Calculations on randomly placed Si vacancies in VSi2 in P6222 (3.2 per 100 lattice sites, or 5% of the Si sites, begun with parallel moments) with DFT (PBEsol) yield a typical spacing from one vanadium atom to the closest other vanadium atom of 3.04 angstrom, a typical distance d(V–Si) to the closest Si atom of 2.46 angstrom and a typical spacing from one silicon atom to the closest other silicon atom of 2.46 angstrom.